Simulation summary

When P6/mmm BaAg5(10-10) on Fm-3m NaCl(100) is calculated with r2SCAN+rVV10, the minimum distance across the interface d$_{min}$ is 2.83 Å and the interface dipole is 0.771 eV.

We ran r2SCAN+rVV10 on HoTl(100) (Pm$\bar{3}$m) on BeS(110) (F$\bar{4}$3m) and found that its minimum distance across the interface d$_{min}$ is 2.57 Å and its interface dipole is -0.592 eV.

We ran r2SCAN+rVV10 on Ga(111) (Cmce) on BeS(110) (F$\bar{4}$3m) and found that its minimum distance across the interface d$_{min}$ is 2.33 Å and its interface dipole is -0.0536 eV.

When Ir(111) (Fm$\bar{3}$m) on CdO(100) (Fm$\bar{3}$m), fit 2 is calculated with r2SCAN+rVV10, the minimum distance across the interface d$_{min}$ is 2.24 Å and the interface dipole is 1.57 eV.

When Pm-3m HoHg(111) on P63/mmc BN(0001) is calculated with r2SCAN+rVV10, the minimum distance across the interface d$_{min}$ is 2.77 Å and the interface dipole is 1.08 eV.

We ran r2SCAN+rVV10 on LaAlO$_{3}$(110) (Pm$\bar{3}$m) on BiAlO$_{3}$(11$\bar{2}$0) (R3c) and found that its minimum distance across the interface d$_{min}$ is 1.92 Å.

We ran r2SCAN+rVV10 on W$_{2}$C(101) (Pbcn) on AlSb(110) (F$\bar{4}$3m) and found that its minimum distance across the interface d$_{min}$ is 2.03 Å and its interface dipole is 0.0347 eV.

We ran r2SCAN+rVV10 on Cu$_{3}$Sn(001) (Pmmn) on AlN(10$\bar{1}$0) (P6$_{3}$mc), fit 2 and found that its minimum distance across the interface d$_{min}$ is 1.98 Å and its interface dipole is 0.519 eV.